Computed values

compound	symmetry	system	method	remark	defect formation enthalpy ΔHf [eV]
PtNi6Ge	P-6m2	neutral Ni vacancy (site 1 of 2), 24-atom cell, from the pure elements	optPBE-vdW	doubtful: it includes the strain energy of another functional's geometry	0.81